Computed values

| Compound | Space group | Case | Functional | Remark | Result |
|---|---|---|---|---|---|
| monoclinic HfO2 | P21/c, no. 14 | (Ba_Hf–v_O) defect complex, charge -2, on the O site with 3 Hf at 2.04 to 2.14 Å, atom: Hf with 6 O at 2.10 to 2.32 Å, 2.0 Å from the defect | DFT-r2SCAN | the vacancy's electrons may be shared out unevenly | ground-state Bader charge of Hf 2.02 e; change in Hf Bader charge relative to the perfect crystal -0.63 e |
| layered hexagonal Zn0.67Mg0.33O alloyed with Ca (8.33% of the cation sublattice), flat layers imposed | - | stress-free, one quasi-random Zn28Mg16Ca4O48 cell | r2SCAN+rVV10 | - | mean atomic charge of Zn from Bader analysis 1.29 e; mean atomic charge of Mg from Bader analysis 1.74 e; mean atomic charge of Ca from Bader analysis 1.50 e; mean atomic charge of O from Bader analysis -1.46 e |
| bare Rh(111) | - | ordered monolayer of the carboxylic acid C12H25NO2 (R-COOH → RCOO* + ½ H2, R = 11-aminoundecyl), 5.36 molecules per nm², 1 per cell | rev-vdW-DF2 | this kind of calculation missed its lab check; such changes were mostly too negative | Φ_coated − Φ_uncoated -2.16 eV |
| a-InGaZnO (In:Ga:Zn = 3:2:1) | - | O atom (neighbours Ga at 1.87 Å (which has 4 O), Ga at 1.93 Å (4 O), In at 2.13 Å (6 O); 1.46 Å from the defect) at an O vacancy (charge +2; the missing O was bonded to 1 In and 2 Ga; nearest metals Ga at 1.7 Å, In at 2.4 Å, Ga at 2.9 Å, Ga at 3.0 Å and In at 3.4 Å), 1 eV broadening, energy scale calibrated to ZnO's measured peak | r2SCAN with a full core hole | such values missed their lab check; a learned potential made the glass; includes a lasting rearrangement of the glass | oxygen K-edge photoabsorption onset (defined by σ reaching 0.25 Mb) 532.30 eV; center of mass of the O K-edge XAS spectrum between 528 and 548 eV 538.23 eV; oxygen K-edge absorption peak energy (1st of 2 peaks) 534.5 eV; energy of the 2nd of 2 peaks in the O K-edge XANES 536.6 eV |
| gas-phase dissociative ionization e⁻ + SbCl3(PMe3) → SbCl3 + PMe3⁺ + 2 e⁻ | - | - | ωB97M-V//ωB97X-D3(BJ) | not checked against measurements | thermochemical onset at 0 K 8.35 eV |
| bilayer of BiTeBr (Te-Bi-Br from the bottom) on BiTeBr (Br-Bi-Te from the bottom) midway between AcB CbA and AcB AcB stacking | - | sites lettered from the bottom, anions in capitals | HSE06-D3(BJ) on r2SCAN+rVV10 geometries | not checked against measurements; sensitive to the layer spacing, which this method didn't relax | energy relative to AcB CbA stacking 20.93 meV per unit cell |
| RhCl2* → RhCl* + Cl* on Al/Rh-terminated RhAl(110) with 7.9 preadsorbed CH per nm² | - | 1.01 nm² cell | RPBE//rev-vdW-DF2 | the barrier may be too high, as the path starts above the reactants' lowest state; the saddle has no imaginary mode on a rigid slab; the surface itself rearranges; the layer rearranges into a higher form than its reference, and a lower one may exist; the search may have missed a lower arrangement of the layer; the barrier may be too low, as DFT didn't follow the whole path | TS energy shift, covered minus clean surface, gas-referenced -0.32 eV |
| amorphous Ga-Zn-O with Ga:Zn = 1:1 | - | O atom (of a hydroxyl; neighbours Zn at 1.96 Å (which has 4 O), Ga at 2.11 Å (5 O), Zn at 2.27 Å (5 O); H at 0.974 Å; 0.97 Å from the defect) at interstitial H (charge -1; as a hydroxyl; nearest metals Zn at 2.4 Å, Zn at 2.5 Å, Ga at 2.6 Å, Ga at 2.8 Å and Zn at 3.0 Å) | HSE06 on r2SCAN geometries | such values missed their lab check; a learned potential made the glass; metals trap two of the electrons; includes a lasting rearrangement of the glass | ¹⁷O QCC (C_Q) -5.91 MHz; asymmetry ηQ of the quadrupole coupling tensor 0.18 |
| third transition state in the aqueous cleavage of the Si-N bond of Si(NHSiH3)2(NH2)-NHSiH3 (a cluster model of silicon nitride) by HO2⁻ (keeping its O-O bond) | - | 3 further explicit waters, etchant at 1 mol/L, associative path; at this point: Si-N breaks | B3LYP-D4/C-PCM | - | Si–N distance to the leaving group 2.376 Å; absolute value of the imaginary frequency 86 cm-1 |
| the aqueous cleavage of the Al-N bond of AlF2(H2O)-NHAl(OH)2(H2O) (a cluster model of AlN) by F⁻ | - | 3 further explicit waters, etchant at 1 mol/L, a path on which the metal first binds the new group | ωB97M-V/C-PCM//B3LYP-D4 | this method missed its lab check; includes the metal's uptake of water; the metal may hold too few waters; forms with a further bridge, which can be much lower, were left out | free energy of the pre-reaction complex with respect to the isolated reactants at 25 °C -35.9 kJ mol⁻¹; relative Gibbs free energy of TS1 (Al-F bond forming and 2 H transfers, 25 °C, separated reactants set to zero) 2.4 kJ mol⁻¹; Gibbs free energy change from the separated reactants to the bond-intact intermediate bearing a new non-water ligand on the metal center at 25 °C -56.6 kJ mol⁻¹; relative free energy of TS2 at 25 °C (Al-N cleavage, separated reactants taken as zero) -9.0 kJ mol⁻¹; product-complex free energy at 25 °C, referenced to the free reactants -90.1 kJ mol⁻¹ |
| clean wurtzite ZnO(10-10) | - | O atom (in CH3O; bonded to C, and to 2 Zn of the surface) of the adsorbed product of the step MeOH → OMe* + H* (MeOH dissociates at a bond to H), coverage 0.75 per nm² | r2SCAN ΔSCF on r2SCAN+rVV10 geometries | not checked against measurements; the product may have lower forms | O 1s BE shift from O bonded to H and C in methanol vapor -3.08 eV; initial-state part of the O 1s shift (relative to O bonded to H and C in gaseous MeOH) -0.16 eV; final-state (screening) part of the O 1s shift (relative to O bonded to H and C in gaseous MeOH) -2.92 eV |
| surface reaction Si2H6* → SiH3SiH2* + H* on silicon-terminated TaSi2(10-12) precovered with 7.9 CH3/nm² | - | 1.53 nm² cell | harmonic transition-state theory on optB88-vdW//rev-vdW-DF2 | the same calculation in rev-vdW-DF2 missed its lab check on clean surfaces' barriers; the surface itself rearranges; the layer rearranges into a higher form than its reference, and a lower one may exist; an adsorbed state may be short-lived; the layer has a lower arrangement that the search missed; the barrier may be too low, as DFT didn't follow the whole path | log10(k_rev/s⁻¹) at 300 °C, per site at unit coverages 0.4 |
| amorphous In-Ga oxide (In:Ga = 1:1) | - | Ga atom (bonded to 4 O; 3.09 Å from the defect) at interstitial H (charge +1; as a hydroxyl; nearest metals In at 2.5 Å, Ga at 2.5 Å, Ga at 2.7 Å, Ga at 3.1 Å and Ga at 3.1 Å) | DFT-r2SCAN | not checked against measurements; a learned potential made the glass; includes a lasting rearrangement of the glass; without the cell's charged background, about 0.2 eV higher per unit of positive charge; with the core hole its sign may differ | initial-state Ga 1s core-level binding energy shift relative to the Ga average in the defect-free film 0.19 eV; initial-state contribution to the Ga 1s binding energy shift, referenced to the same atom with no defect present 0.17 eV |
| vapor-phase conversion of NiHCl and AlH3 into NiH2 and AlH2Cl by exchange of ligands | - | - | CCSD(T)//ωB97X-D3(BJ) | not checked against measurements; a large T1 diagnostic; a ground state's spin is unsure | ΔHr(T = 298 K) -8.9 kJ mol⁻¹ |
| O/TiN(100) with 16.8 O atoms nm⁻² adsorbed on the originally clean surface | - | removal of one surface atom as Ti(g), 0.71 nm² cell | rev-vdW-DF2//r2SCAN+rVV10 | not checked against measurements; a rebuilt layer, which a real surface needn't reach; an upper bound; the slab may be too thin | energy of removal at the most favourable site found, using surface ligands where any are needed 12.88 eV |
| additional molybdenum atom in the amorphous Hf2Si2O5N2 matrix | - | charge +1, Fermi level at mid-gap, mean over cells' lowest sites | DFT-r2SCAN | not checked against measurements; a learned potential made the glass | incorporation energy with respect to bulk Mo 2.75 eV; solution energy relative to a free molybdenum atom -2.86 eV |
| HF-modified (5.5 nm⁻²) reconstructed a-SiO2 surface with free OH | - | recoil ejection of HF from the surface, kick along the outward normal to the group HF as a whole, which has no covalent bonds to the surface and whose F lies 2.78 Å below the highest atom, 1.45 nm² cell at 0 K | r2SCAN molecular dynamics | not checked against measurements; may be off, as the trajectory didn't conserve energy well; a learned potential made the glass | estimated asymptotic outward kinetic energy of HF for an initial recoil energy of 1.144 eV 0.07 eV |
| an O vacancy near the interface of HfO2 on In-terminated InP(001) | - | 3.3 Å into the amorphous HfO2 from interface 1, the upper cation-terminated (001) face of InP against HfO2, at a site bonded to 4 Hf | DFT-HSE06 | one site in one model; one charge is only metastable; this method missed its lab check; includes rebonding | vertical CTL from q = 0 to q = +1 with respect to the InP VBM 0.79 eV; energy gained by relaxing the defect in charge state +1 from the geometry of charge state 0 1.19 eV; mass-weighted distortion ΔQ (+1/0) 7.2 amu^½ Å |
| cubic Y2O3 | - | (F_O–v_O) defect complex, charge 0, spin 1/2, about C1 symmetry, nucleus: Y with 6 O at 2.24 to 2.36 Å, 3.76 Å from the atom with the most spin | r2SCAN on HSE06 geometries | - | Voronoi spin population of the atom 0.094 electrons |
| intermediate state in Si-O bond cleavage by F⁻(aq) in SiO2 modeled as the cluster Si(OH)2F-OSi(OH)3 | - | no further explicit waters, etchant at 1 mol/L, associative path; at this point: adduct | ωB97M-V/SMD//B3LYP-D4 | - | Si–O(leaving group) Wiberg bond index 0.65; central Si atomic charge (IAO) 1.95 e; leaving O atom charge (IAO) -1.03 e |
| O vacancy near the SiO2/Si0.75Ge0.25(001) interface, with Si0.75Ge0.25 strained to Si | - | 5.7 Å into the amorphous SiO2 from interface 1, total charge 0, reaction: Si-Si + a free H atom → Si• + H-Si, or a bridge of H | r2SCAN+rVV10 | one path at one site in one model; not checked against measurements | activation energy for the reverse reaction, Ea,r 1.65 eV |
| BP (F-43m) at 6.25% Sn occupancy of the B site (2.7×10²¹ Sn atoms per cm³) | - | periodic array of neutral dopants, at the undoped r2SCAN lattice, no spin-orbit coupling | TASK on r2SCAN geometries | not checked against measurements | penetration of the Fermi level into the conduction band of the impurity-free host with as many electrons in a uniform positive background 0.500 eV |
| short-circuited Ru(0001)/wurtzite Zn0.67Mg0.33O(0001)/Ru(0001) capacitor | - | 8 cation planes thick, ordered alloy with zigzag chains of the rarer cation, hcp Ru strained to fit the film, abrupt single-domain model | PBEsol on r2SCAN+rVV10 geometries | the same calculation in HSE06 missed its lab check; a band edge is near the Fermi level in r2SCAN+rVV10, so carriers may spill into the film | Schottky barrier for electrons ΦBn (P away from the contact) -0.48 eV; Schottky barrier for electrons ΦBn (P toward the contact) 0.47 eV; hole barrier height for polarization directed away from the interface 2.08 eV; hole Schottky barrier height with polarization pointing toward the interface 1.13 eV |
| fluorinated α-Al2O3(0001), with 15.3 bridging F per nm², then modified (O replaced by 2 F: 0.7 per nm²) | - | recoil ejection of AlF from the surface, kick along the outward normal to the group AlF as a whole, which has 3 Al-F bonds to the surface and whose Al lies 1.63 Å below the highest atom, 1.37 nm² cell at 0 K | PBEsol on r2SCAN geometries | not checked against measurements | frozen-fragment dissociation energy for loss of neutral AlF 12.27 eV |